## carbon (space group Fd-3m), yttrium substitutional, total spin moment of 0 μB in the +1 charge state and 1 μB in the 0 charge state
r2SCAN results
remark: the spin is unsure; may be a broken-symmetry spin state; such values missed their lab check
emission width at 0 K (electron capture at charge +1): 0.17 eV
emission width at 0 K (hole capture at charge 0): 0.16 eV

## α-Al2O3 (space group R-3c), Re on Al's site, net spin 2 μB at charge +2 and 3 μB at charge +1
r2SCAN results
remark: such values missed their lab check
emission width at 0 K (electron capture at charge +2): 0.73 eV

## monoclinic gallium oxide, defect pair of a gallium-site vacancy and a zirconium atom occupying a gallium lattice site, 4-fold O-coordinated Ga site (mean distance 1.84 Å) and 4-fold O-coordinated Ga site (mean distance 1.84 Å), total magnetic moment 1 μB for q = -1 and 0 μB for q = -2, metastable configuration for q = -1
DD-r2SCAN results
remark: it has rearranged away from the named sites; one charge is never the lowest (negative U); such values missed their lab check
emission width at 0 K (electron capture at charge -1): 0.60 eV

## 4H-silicon carbide, defect pair of a native carbon interstitial and a scandium atom occupying a silicon lattice site, at the k site of the Si sublattice, magnetization 1 μB (charge state 0) and 0 μB (charge state -1), metastable geometry in charge state -1
HSE06 results
remark: such values missed their lab check
emission width at 0 K (hole capture at charge -1): 0.46 eV

## rutile titanium dioxide, chromium atom occupying a titanium lattice site, total spin moment of 2 μB in the 0 charge state and 3 μB in the -1 charge state
HSE06 results
remark: depends on the cell's size; such values missed their lab check
emission width at 0 K (electron capture at charge 0): 0.50 eV

## cubic Y2O3 (space group Ia-3), Sb on Y's site, on the Y site with 6 O neighbours at a mean 2.28 Å, net spin 0 μB at charge +2 and 1 μB at charge +1
DD-r2SCAN results
remark: one charge is never the lowest (negative U); the host also self-traps holes; such values missed their lab check
emission width at 0 K (hole capture at charge +1): 0.73 eV

## baddeleyite (zirconia), palladium atom occupying a zirconium lattice site, overall spin moment 1 μB when the defect charge is -1, 0 μB when it is -2, metastable arrangement when it is -1
DD-r2SCAN results
remark: such values missed their lab check
emission width at 0 K (electron capture at charge -1): 0.54 eV

## wurtzite AlN (space group P63mc), Ti on Al's site next to interstitial H, net spin 0 μB at charge +2 and 1 μB at charge +1, in a metastable form at charge +1
HISS results
remark: one charge is never the lowest (negative U); the pair isn't bound at some charges; such values missed their lab check
emission width at 0 K (electron capture at charge +2): 0.66 eV
emission width at 0 K (hole capture at charge +1): 0.64 eV